DFT results

CsRb₂InBr₄ (space group P2/m, no. 10), uniaxial strain ε = +3.6% along [010]
functional: TASK
computed E_gap: 4.81 eV